Compound  Symmetry  Case  Method  Cubic forces at classical thermal displacements percent of harmonic  Four phonon percent of heat carrying phonons scattering  Tunnelling percent of conductivity
BaGeTeO₆  P312, No. 149  at 300 K  r2SCAN  13  6  2